First-principles data

Within r²SCAN, La4InAl3 (Amm2) is found to have a signed distance to the hull of all other phases (positive above) of 21 meV/atom and a DOS at the Fermi level of 0.35 per eV per atom.